Computed values

According to r2SCAN+rVV10, La4SiSb2 in I-42d, no. 122 has an enthalpy of formation of -1.15 eV/atom. According to DFT-r2SCAN, CsK5F6 in C2/m has an enthalpy of formation of -2.90 eV/atom.